tetragonal Y3Sb2Te (No. 139) by DFT-PBEsol -> electron-phonon resistivity ρ_e-ph at 300 K in the lowest-resistivity direction (SOC included) 20.99 μΩ cm, ratio of the largest to the smallest principal resistivity with spin-orbit coupling (SOC) 1.00, electrical resistivity due to phonon scattering at 77 K in the Ziman approximation, with spin-orbit interaction 3.70 μΩ cm, phonon-limited (1/ρ)(dρ/dT) at T = 300 K (with SOC) 0.353 % per K, Drude momentum relaxation time at T = 300 K including spin–orbit interaction 15.3 fs, plasma frequency (PBEsol+SOC) 3.89 eV
NbMo3 (Fm-3m) by DFT-PBEsol -> electron-phonon resistivity ρ_e-ph at 300 K in the lowest-resistivity direction (SOC included) 5.76 μΩ cm, ratio of the largest to the smallest principal resistivity with spin-orbit coupling (SOC) 1.00, electrical resistivity due to phonon scattering at 77 K in the Ziman approximation, with spin-orbit interaction 0.59 μΩ cm, phonon-limited (1/ρ)(dρ/dT) at T = 300 K (with SOC) 0.385 % per K, Drude momentum relaxation time at T = 300 K including spin–orbit interaction 14.5 fs, plasma frequency (PBEsol+SOC) 7.66 eV
orthorhombic CoPd2Te2 (No. 72) by DFT-PBEsol -> electron-phonon resistivity ρ_e-ph at 300 K in the lowest-resistivity direction (SOC included) 16.96 μΩ cm, ratio of the largest to the smallest principal resistivity with spin-orbit coupling (SOC) 1.45, electrical resistivity due to phonon scattering at 77 K in the Ziman approximation, with spin-orbit interaction 3.90 μΩ cm, phonon-limited (1/ρ)(dρ/dT) at T = 300 K (with SOC) 0.354 % per K, Drude momentum relaxation time at T = 300 K including spin–orbit interaction 24.2 fs, plasma frequency (PBEsol+SOC) 3.08 eV
monoclinic Ta2MoS6 (No. 8) by DFT-PBEsol -> electron-phonon resistivity ρ_e-ph at 300 K in the lowest-resistivity direction (SOC included) 73.41 μΩ cm, ratio of the largest to the smallest principal resistivity with spin-orbit coupling (SOC) 26.35, electrical resistivity due to phonon scattering at 77 K in the Ziman approximation, with spin-orbit interaction 16.74 μΩ cm, phonon-limited (1/ρ)(dρ/dT) at T = 300 K (with SOC) 0.370 % per K, Drude momentum relaxation time at T = 300 K including spin–orbit interaction 5.9 fs, plasma frequency (PBEsol+SOC) 2.78 eV
trigonal Sc2TaC2 (No. 164) by DFT-PBEsol -> electron-phonon resistivity ρ_e-ph at 300 K in the lowest-resistivity direction (SOC included) 11.61 μΩ cm, ratio of the largest to the smallest principal resistivity with spin-orbit coupling (SOC) 4.75, electrical resistivity due to phonon scattering at 77 K in the Ziman approximation, with spin-orbit interaction 1.39 μΩ cm, phonon-limited (1/ρ)(dρ/dT) at T = 300 K (with SOC) 0.462 % per K, Drude momentum relaxation time at T = 300 K including spin–orbit interaction 19.8 fs, plasma frequency (PBEsol+SOC) 3.95 eV
tetragonal BiSc2O2 (No. 139) by DFT-PBEsol -> electron-phonon resistivity ρ_e-ph at 300 K in the lowest-resistivity direction (SOC included) 22.48 μΩ cm, ratio of the largest to the smallest principal resistivity with spin-orbit coupling (SOC) 104.16, electrical resistivity due to phonon scattering at 77 K in the Ziman approximation, with spin-orbit interaction 7.96 μΩ cm, phonon-limited (1/ρ)(dρ/dT) at T = 300 K (with SOC) 0.340 % per K, Drude momentum relaxation time at T = 300 K including spin–orbit interaction 7.4 fs, plasma frequency (PBEsol+SOC) 4.45 eV